DFT results

## tetragonal Mn6GaGe [No. 123], (100) in-plane biaxial strain of +2%
r2SCAN meta-GGA results
V/N: 13.6 A^3/atom

## tetragonal Co4AuSn5 [No. 123]
DFT (PBEsol) results
V/N: 16.3 A^3/atom

## orthorhombic Mn3Cu [No. 59]
MACE-MPA-0 (machine-learned potential) results
V/N: 11.9 A^3/atom

## rhombohedral CaSbO3 [No. 148]
r2SCAN meta-GGA results
V/N: 13.6 A^3/atom